First-principles data

## an isolated pair of neutral H and Sc atoms, lowest electronic state found, relative to the separate atoms
scalar-relativistic CCSD(T) results
remark: not checked against measurements
interatomic potential energy U(r) at r = 0.6 Å: 39.52 eV
interatomic potential energy U(r) at r = 0.7 Å: 23.52 eV
interatomic potential energy U(r) at r = 0.8 Å: 14.40 eV
interatomic potential energy U(r) at r = 0.9 Å: 8.781 eV
interatomic potential energy U(r) at r = 1 Å: 5.076 eV
interatomic potential energy U(r) at r = 1.1 Å: 2.523 eV

## Si-H bond oxidation by aqueous peracetic acid (Si cluster model Si(SiH3)3-H), 3 further explicit waters, etchant at 1 mol/L, one-step oxidation
PBE0-D3(BJ)/SMD//B3LYP-D4 results
remark: this method missed its lab check; B3LYP-D4 and ωB97M-V disagree, so the saddle may be misplaced
Gibbs free energy barrier at 25 °C (largest rise from the reactants or any preceding minimum): 113.6 kJ mol⁻¹
log10 of the pseudo-first-order Eyring rate constant per bond in s⁻¹ at 25 °C and 1 mol/L etchant: -7.1

## gas-phase ligand exchange between WCl6 and Si2H6 to form WHCl5 and SiH3SiH2Cl
PW6B95-D3(BJ)//ωB97X-D3(BJ) results
remark: not checked against measurements; part of the path wasn't followed, so the barrier may be higher
Δ‡H at 298 K (singlet PES, referenced to separated reactants): 77.3 kJ mol⁻¹

## gas-phase reaction e + SnClBr → SnCl + Br⁺ + 2e
r2SCAN-D4//ωB97X-D3(BJ) results
remark: not checked against measurements
thermochemical threshold at 0 K: 15.27 eV

## TaF5* + H* -> TaF4* + HF* step on the Al-terminated Al3Ta(110) slab
r2SCAN+rVV10//rev-vdW-DF2 results
remark: the same calculation in rev-vdW-DF2 missed its lab check; the saddle has no imaginary mode on a rigid slab
energy barrier measured from the isolated adsorbed reactants: 1.64 eV

## gaseous SiF3(OPh), name: trifluoro(phenoxy)silane
ωB97M-V//ωB97X-D3(BJ) results
remark: not checked against measurements
first vertical ionization energy: 9.12 eV
adiabatic ionization energy: 8.72 eV

## antipolar Pbca phase of ZrO2 with Y substituted on 6.25% of the cation sites and 1.56% of the O sites vacant for charge compensation, clamped to the polar phase's (001) plane at -3% biaxial strain, in its own lowest orientation, one quasi-random Zr30Y2O63 cell
HSE06 on r2SCAN+rVV10 geometries results
remark: not checked against measurements
calculated band gap E_g (counting any defect levels): 4.93 eV

## Pca2₁ HfO2 with 3.12% Ba on cation sites, compensated by vacancies on 1.56% of O sites, (001) film at 0% biaxial strain, one quasi-random Hf31BaO63 cell
DFT (r2SCAN) results
remark: not checked against measurements
lattice parameter a: 5.269 Å
b lattice parameter: 5.033 Å
cell parameter c: 5.087 Å